First-principles data

Task: estimate the r2SCAN+U result for inverse spinel copper ferrite (space group Imma, #74).
Answer: density 5.35 g/cm³ and energy above the lowest-energy combination of other phases 24 meV atom⁻¹
When CuFe2O4 (phase not stated) is measured, the density is 5.42 g/cm³ (X-ray density).

Q: What does r2SCAN+D4 give for Sb (space group R-3m)?
A: The density is 6.11 g/cm³, the energy above the lowest-energy combination of other phases is 36 meV atom⁻¹ and the DOS(EF) is 0.14 per eV per atom.
As measured, Sb (grey, R-3m) has a density of 6.69 g/cm³.

Q: What does DFT (r2SCAN) give for Ni3AlSn (space group P4/nmm)?
A: The density is 8.03 g/cm³, the energy above the lowest-energy combination of other phases is 93 meV atom⁻¹, the cohesive energy is 4.47 eV/atom and the DOS(EF) is 0.64 per eV per atom.

Task: estimate the DFT (r2SCAN) result for Ga2MoO6 (space group Cmc21).
Answer: density 4.33 g/cm³, energy above the lowest-energy combination of other phases 77 meV atom⁻¹ and cohesive energy 5.16 eV/atom

Task: estimate the r2SCAN+rVV10 result for Ta2SbO7 (space group Cc).
Answer: density 8.09 g/cm³, energy above the lowest-energy combination of other phases 14 meV atom⁻¹ and cohesive energy 6.59 eV/atom

Q: What does r2SCAN+rVV10 give for Al2RhSe5 (space group Pmn21)?
A: The density is 5.05 g/cm³, the energy above the lowest-energy combination of other phases is 79 meV atom⁻¹, the cohesive energy is 4.09 eV/atom and the DOS(EF) is 0.23 per eV per atom.

Q: What does DFT (r2SCAN) give for VLaSrO4 (space group Cc, #9)?
A: The density is 6.02 g/cm³, the energy above the lowest-energy combination of other phases is -14 meV atom⁻¹ and the cohesive energy is 6.33 eV/atom.

Task: estimate the DFT (r2SCAN) result for InAuBaO4 (space group P21/c, #14).
Answer: density 7.59 g/cm³, energy above the lowest-energy combination of other phases 48 meV atom⁻¹ and cohesive energy 4.39 eV/atom